{"compound": "Y2Ni4Ge3Si", "space_group": "P-4m2, No. 115", "system": "Pt dopant on a Ni site (Pt_Ni) (site 2 of 3), 1 out of 16", "method": "DFT (r2SCAN)", "substitution energy [eV]": -0.67}
{"compound": "hexagonal WSi2", "space_group": "P6222", "system": "Rh substituting for Si, 1 in 18", "method": "hybrid DFT (HSE06)", "remark": "doubtful: it includes the strain energy of another functional's geometry", "substitution energy [eV]": 0.21}
{"compound": "MoAl5", "space_group": "R-3c, No. 167", "system": "Li dopant on a Mo site (Li_Mo), 1 out of 8", "method": "hybrid DFT (HSE06)", "substitution energy [eV]": 2.27}
{"compound": "Cd6SSe2Te3", "space_group": "Cm, No. 8", "system": "Ga dopant on a Cd site (Ga_Cd) (site 5 of 6), 1 out of 18", "method": "r²SCAN+D3(BJ)-ATM", "remark": "doubtful: it includes the strain energy of another functional's geometry", "substitution energy [eV]": 1.22}
{"compound": "LaPtSn", "space_group": "P31m, No. 157", "system": "Al dopant on a Sn site (Al_Sn), 1 out of 9", "method": "DFT (r2SCAN)", "substitution energy [eV]": -0.13}
{"compound": "Mg3IrZn8", "space_group": "P3m1, No. 156", "system": "Mn dopant on a Mg site (Mn_Mg) (next to 4 Mg and 12 Zn), 1 out of 9", "method": "DFT (r2SCAN)", "substitution energy [eV]": -0.06}
{"compound": "L12 Ni3Sn", "space_group": "No. 221", "system": "Re dopant on a Sn site, 1 in 8", "method": "SCAN+rVV10", "remark": "doubtful: it includes the strain energy of another functional's geometry", "substitution energy [eV]": 0.92}
{"compound": "SrO2 (strontium peroxide)", "space_group": "Cmcm, No. 63", "system": "Na dopant on a Sr site (Na_Sr), 1 out of 16", "method": "hybrid DFT (HSE06)", "substitution energy [eV]": 4.17}
{"compound": "Pt5NiAs", "space_group": "Pmmm", "system": "Pb substituting for As, 1 in 4", "method": "DFT (PBEsol)", "substitution energy [eV]": 1.40}
{"compound": "Nb2PtNi", "space_group": "P4/mmm", "system": "Pd substituting for Ni, 1 in 8", "method": "DFT (r2SCAN)", "substitution energy [eV]": -0.29}
{"compound": "TaRe3S4Te4", "space_group": "R3m, No. 160", "system": "In dopant on a Ta site (In_Ta), 1 out of 4", "method": "MS-PBEl", "remark": "doubtful: it includes the strain energy of another functional's geometry", "substitution energy [eV]": 2.17}
{"compound": "KH3Cu2S2O10", "space_group": "C2/m", "system": "Au substituting for Cu, 1 in 4", "method": "PET-OMat-S (machine-learned potential)", "substitution energy [eV]": 1.71}
{"compound": "UAsTe", "space_group": "P4/nmm, No. 129", "system": "P dopant on a Te site (P_Te), 1 out of 8", "method": "DFT (r2SCAN)", "remark": "doubtful: it includes the strain energy of another functional's geometry", "substitution energy [eV]": 0.80}
{"compound": "Sn3Si11C2", "space_group": "P3m1, No. 156", "system": "Ge dopant on a Sn site (Ge_Sn) (site 1 of 3), 1 out of 9", "method": "r²SCAN+SOC", "remark": "doubtful: it includes the strain energy of another functional's geometry", "substitution energy [eV]": -0.90}
{"compound": "Ba3Au4Al4", "space_group": "I-42m, No. 121", "system": "Sr dopant on a Ba site (Sr_Ba), 1 out of 9", "method": "DFT (PBEsol)", "substitution energy [eV]": -0.10}
{"compound": "In2Ga5Sb7", "space_group": "Cm", "system": "As substituting for Sb (site 3 of 7), 1 in 21", "method": "DFT (LDA)", "remark": "doubtful: it includes the strain energy of another functional's geometry", "substitution energy [eV]": -0.36}
{"compound": "Cu2HgSiSTe3", "space_group": "Cm, No. 8", "system": "As dopant on a Te site (As_Te) (site 1 of 2), 1 out of 12", "method": "DFT (LDA)", "substitution energy [eV]": 0.48}
{"compound": "AgInSe2 (silver indium selenide)", "space_group": "R-3m, No. 166", "system": "Ru dopant on an Ag site (Ru_Ag), 1 out of 13", "method": "hybrid DFT (HSE06)", "remark": "doubtful: it includes the strain energy of another functional's geometry", "substitution energy [eV]": 0.11}
{"compound": "Cs2GeAs2", "space_group": "Ibam", "system": "Te substituting for As, 1 in 12", "method": "r²SCAN+rVV10", "remark": "doubtful: it includes the strain energy of another functional's geometry", "substitution energy [eV]": -0.08}
{"compound": "OII-hafnium oxide", "system": "Ag dopant on a Hf site (Ag_Hf), 1 out of 8", "method": "r²SCAN+D3(BJ)", "substitution energy [eV]": 13.20}
{"compound": "BaCu2O2", "space_group": "I41/amd", "system": "Zr substituting for Cu, 1 in 12", "method": "DFT (PBEsol)", "substitution energy [eV]": 0.08}
{"compound": "Pd2In3", "space_group": "P-3m1, No. 164", "system": "Sb dopant on an In site (Sb_In) (11-fold site), 1 out of 18", "method": "MACE-MPA-0 (machine-learned potential)", "substitution energy [eV]": 0.31}
{"compound": "Ti3Ir2Sn3", "space_group": "P-62m", "system": "W substituting for Ti, 1 in 9", "method": "rev-vdW-DF2", "remark": "doubtful: it includes the strain energy of another functional's geometry", "substitution energy [eV]": 2.11}
{"compound": "geikielite (magnesium titanate)", "system": "Ag dopant on a Mg site (Ag_Mg), 1 out of 8", "method": "PET-OMat-S (machine-learned potential)", "substitution energy [eV]": 6.25}
{"compound": "L12 NbRu3", "space_group": "Pm-3m", "system": "Re substituting for Nb, 1 in 8", "method": "AM05", "remark": "doubtful: it includes the strain energy of another functional's geometry", "substitution energy [eV]": 0.33}
{"compound": "CoNi2Sn4", "space_group": "R-3m, No. 166", "system": "Mn dopant on a Ni site (Mn_Ni), 1 out of 8", "method": "DFT (r2SCAN)", "remark": "doubtful", "substitution energy [eV]": 0.28}
{"compound": "Cs2ThCl6", "space_group": "Fm-3m, No. 225", "system": "K dopant on a Cs site (K_Cs), 1 out of 8", "method": "r²SCAN+D3(BJ)-ATM", "substitution energy [eV]": 0.55}
{"compound": "Y2PTe", "space_group": "R3m", "system": "Zr substituting for Y (3-fold site), 1 in 14", "method": "DFT (r2SCAN)", "substitution energy [eV]": 1.06}
{"compound": "NbRu2Al", "space_group": "Fm-3m, No. 225", "system": "Pt dopant on an Al site (Pt_Al), 1 out of 8", "method": "DFT (r2SCAN)", "substitution energy [eV]": 2.77}
{"compound": "HgTeSe2", "system": "S substituting for Se in a sheet, 1 in 24", "method": "SevenNet-0 (machine-learned potential)", "remark": "doubtful: it relaxed to a cell whose proportions differ from the given one's by over 8%", "substitution energy [eV]": 0.25}
{"compound": "NbRhNi4", "space_group": "F-43m", "system": "Hf substituting for Nb, 1 in 4", "method": "DFT (r2SCAN)", "substitution energy [eV]": -0.86}
{"compound": "Ag2ClF2", "space_group": "Fddd, No. 70", "system": "Se dopant on a Cl site (Se_Cl), 1 out of 6", "method": "hybrid DFT (HSE06)", "remark": "doubtful: the cells may differ in a second way, such as a distortion that only some of them made, so their differences needn't come from the stated change", "substitution energy [eV]": 1.02}